1. ordered Mg₀.₂Cd₀.₈S₀.₂Te₀.₈ (I-4m2): SevenNet-l3i5 (machine-learned potential) incompressibility 37 GPa